Sr3TiBi5 [P6_3/mcm, hexagonal] by r2SCAN+rVV10 -> density 8.06 g/cm³, energy above competing phases 65 meV/atom, cohesive energy 3.32 eV/atom, states at Fermi level 0.43 per eV per atom